{"compound": "NbWO4", "space_group": "Cmmm", "method": "PET-OMAD-S (machine-learned potential)", "GH [GPa]": 115.5, "Young's modulus E in the Hill approximation [GPa]": 302.4}
{"compound": "trigonal Te", "space_group": "P3121", "method": "PET-OMat-S (machine-learned potential)", "remark": "doubtful: it relaxed to a cell whose proportions differ from the given one's by over 8%", "GH [GPa]": 11.54, "Young's modulus E in the Hill approximation [GPa]": 29.87, "elastic stiffness c11 [GPa]": 32.16, "elastic stiffness c12 [GPa]": 15.20, "elastic stiffness c13 [GPa]": 20.45, "elastic stiffness c33 [GPa]": 49.19, "experimental value": "shear modulus = 15.4 GPa, Young's modulus = 41 GPa, C11 = 32.8 GPa (trigonal, adiabatic), C12 = 9.1 GPa (single crystal), C13 = 25 GPa (single crystal, 295 K, sound velocity), C33 = 72.2 GPa (single crystal, 295 K, sound velocity)"}